Calculated properties

compound & symmetry & functional & remark & formation energy referenced to the I4/mmm phases of LaPd2As2 and LaPd2P2 [meV per atom] \\
\hline
La2Pd4As3P & Amm2 & PBE & doubtful: it includes the strain energy of another functional's geometry & -1.267 \\